Simulation summary

formula & symmetry & system & theory & remark & net μ_spin per cell [μ_B] & max. atomic spin moment ms [μ_B] \\
\hline
LiLa₂FeO₆ (lithium lanthanum iron oxide) & R3̄ & Br-for-Fe substitution, 1 in 4 & EV93 & not the ground state & 8.997 & 2.383 \\
Ag6 O8 S1 Si1 & I4₁/amd & Se-for-Ag substitution (5-fold site), 1 in 12 & PBEsol & - & 0.996 & 0.212 \\
In7 P2 Sb5 & Cm & neutral In on the Sb site (site 4 of 5), 42-atom cell & MS1 & doubtful & 0.306 & 0.033 \\
Ga1 La1 O1 Se2 & Pca2₁ & Ge-for-Ga substitution, 1 in 8 & r²SCAN & - & 1 & 0.175 \\